Computed values

bixbyite In2O3 in Ia-3, Ge on In's site next to Zn on In's site, charge +1, spin 1/2, on the In site with 6 O at a mean 2.18 Å and the In site with 6 O at a mean 2.19 Å, about C1 symmetry, nucleus: Zn with 5 O at 2.04 to 2.19 Å, part of the defect, 2.19 Å from the atom with the most spin | HSE (remark: a lower, rearranged state exists; the isotropic part lacks core polarization) | ⁶⁷Zn HFC tensor eigenvalue of least magnitude -37.5 MHz | zinc-67 hyperfine interaction along the principal axis of intermediate coupling strength -40.2 MHz | principal component of A(⁶⁷Zn) with the largest absolute value -46.5 MHz
ZnO (zinc(II) oxide), substitutional lead on the zinc site, charge +1, spin 1/2, about C3v symmetry, nucleus: Zn with 4 O at 1.95 to 2.01 Å, 3.31 Å from the atom with the most spin, mean of 3 alike | HSE (remark: the isotropic part lacks core polarization) | ⁶⁷Zn HFC tensor eigenvalue of least magnitude -2.02 MHz | zinc-67 hyperfine interaction along the principal axis of intermediate coupling strength -2.97 MHz | principal component of A(⁶⁷Zn) with the largest absolute value -2.99 MHz